Calculated properties

| Formula | Space group | Theory | Result |
|---|---|---|---|
| MnCr3O6(001) slab | P2_1 | DFT-r2SCAN | E_vac − E_VBM 4.87 eV |
| MgGaAlO4 | Imma | DFT-r2SCAN | mass density 4.55 g/cc; energy above the lowest-energy combination of other phases 18 meV atom⁻¹; cohesive energy E_c 5.61 eV/atom |
| Cd2Nb2O7 | Ima2 | DFT-r2SCAN | ΔH_f -2.35 eV/atom |
| PbSeO4(12-1) slab | C2/c | r²SCAN+rVV10 | surface energy per unit area 0.53 J/m^2 |